crystal; system; method; remark; result
methylated amorphous SiO2 as a model for SiOCH, with 2.8 Si–CH3 nm⁻² and 1.4 OH nm⁻²; "reaction O-H* + Ru(tmm)(CO)3 → O-Ru(CO)3(tmm·H)* (Ru(tmm)(CO)3 = tricarbonyl(trimethylenemethane)ruthenium) at a full inhibitor layer of HCOOH (bound by HCOOH + OH* → CHO2* + H2O; 1.4 per nm²), less one molecule per cell,, lateral cell area: 1.45 nm²"; rev-vdW-DF2//r2SCAN+rVV10; "not checked against measurements; one patch of a glass that a learned potential made; the slab may have a lower form"; "apparent activation energy relative to the separated reactants 2.09 eV; activation barrier relative to the adsorbed state 2.53 eV; increase in TS energy caused by the inhibitor, relative to the uninhibited surface, each at its best site 1.62 eV; energy of the adsorbed products relative to the separated reactants 1.17 eV"
pristine Ru(0001); "reaction RuCpEt(CO)2 → C9H9O2Ru* + H* (by C-H scission; RuCpEt(CO)2 = dicarbonyl(cyclopentadienyl)(ethyl)ruthenium) at a full inhibitor layer of butanethiol (bound by BuSH → C4H9S* + ½ H2; 5.7 per nm²), lateral cell area: 1.57 nm²"; rev-vdW-DF2//r2SCAN+rVV10; "not checked against measurements; from a constrained structure, not a true saddle; the inhibitors move aside, over an unknown barrier"; "apparent activation energy relative to the separated reactants 5.23 eV; activation barrier relative to the adsorbed state 5.52 eV; increase in TS energy caused by the inhibitor, relative to the uninhibited surface, each at its best site 7.75 eV"
a-HfO2 (6.7 OH/nm²); "reaction O-H* + HfCp(OMe)3 → O-Hf(C5H5)(OMe)2* + MeOH (HfCp(OMe)3 = (cyclopentadienyl)trimethoxohafnium) at a full inhibitor layer of bis(dimethylamino)dimethylsilane (bound by SiMe2(NMe2)2 + H* → SiC4H12N* + C2H7N; 1.7 per nm²), lateral cell area: 1.19 nm²"; optB88-vdW//r2SCAN+rVV10; "not checked against measurements; includes a rearrangement of the surface; one patch of a glass that a learned potential made; the top may be a constrained point on the way into the layer"; "apparent activation energy relative to the separated reactants -0.18 eV; increase in TS energy caused by the inhibitor, relative to the uninhibited surface, each at its best site 1.68 eV"
a-Al2O3 (7.2 OH/nm²); "reaction O-H* + Mo(MeCp)(CO)2(NO) → O-Mo(CO)2(NO)* + MeCpH (Mo(MeCp)(CO)2(NO) = dicarbonyl(methylcyclopentadienyl)(nitrosyl)molybdenum) at a full inhibitor layer of (dimethylamino)trimethylsilane (bound by SiMe3(NMe2) + H* → SiC3H9* + C2H7N; 2.7 per nm²), less one molecule per cell,, lateral cell area: 1.11 nm²"; r2SCAN+rVV10; "not checked against measurements; an unconfirmed saddle; one patch of a glass that a learned potential made; the slab has a lower form"; "apparent activation energy relative to the separated reactants 0.75 eV; activation barrier relative to the adsorbed state 1.61 eV; increase in TS energy caused by the inhibitor, relative to the uninhibited surface, each at its best site 0.57 eV"
amorphous Si3N4 with 4.3 NH2 and 4.3 NH per 100 Å² of surface; "reaction [C2H3O2]* + Ru(EtCp)(NC4H4) → EtCp* + [C2H3O2]Ru(NC4H4) (Ru(EtCp)(NC4H4) = (ethylcyclopentadienyl)(pyrrolyl)ruthenium) at a full inhibitor layer of acetic acid (bound by AcOH + NH2* → C2H3O2* + NH3; 4.3 per nm²), less one molecule per cell,, lateral cell area: 1.16 nm²"; optB88-vdW//r2SCAN+rVV10; "not checked against measurements; from a constrained structure, not a true saddle; its edge-sharing tetrahedra may be unusually reactive; one patch of a glass that a learned potential made; the slab has a lower form"; "apparent activation energy relative to the separated reactants 3.87 eV; activation barrier relative to the adsorbed state 5.11 eV"
pristine W(110); "reaction Hf(NMe2)4 → C8H23HfN4* + H* (by C-H scission; Hf(NMe2)4 = tetrakis(dimethylamido)hafnium) at a full inhibitor layer of methanesulfonic acid (bound by MeSO3H → CH3SO3* + ½ H2; 6.1 per nm²), lateral cell area: 1.48 nm²"; optB88-vdW//r2SCAN+rVV10; "not checked against measurements; an inhibitor lifts off the surface, over an unknown barrier; an unconfirmed saddle; includes a rearrangement of the surface; the inhibitors move aside, over an unknown barrier"; "apparent activation energy relative to the separated reactants 0.24 eV; activation barrier relative to the adsorbed state 1.20 eV; increase in TS energy caused by the inhibitor, relative to the uninhibited surface, each at its best site 3.16 eV"
pristine Mo(110); "reaction HfCl4 → HfCl4* (between the inhibitors) at a full inhibitor layer of 3-hexyne (bound by hexyne → C6H9* + ½ H2; 3.3 per nm²), less one molecule per cell,, lateral cell area: 1.54 nm²"; r2SCAN+rVV10; "not checked against measurements; the top may be a constrained point on the way into the layer"; "apparent activation energy relative to the separated reactants -0.35 eV; activation barrier relative to the adsorbed state 0.20 eV"
pristine Cu(111); "reaction [C6H5S]* + Hf(NMe2)4 → NMe2* + [C6H5S]Hf(NMe2)3 (Hf(NMe2)4 = tetrakis(dimethylamido)hafnium) at a full inhibitor layer of benzenethiol (bound by PhSH → C6H5S* + ½ H2; 5.4 per nm²), less one molecule per cell,, lateral cell area: 1.48 nm²"; rev-vdW-DF2//r2SCAN+rVV10; "not checked against measurements; a higher saddle may lie on the way; an inhibitor lifts off the surface, over an unknown barrier; from a constrained structure, not a true saddle"; "apparent activation energy relative to the separated reactants 1.64 eV; activation barrier relative to the adsorbed state 2.21 eV"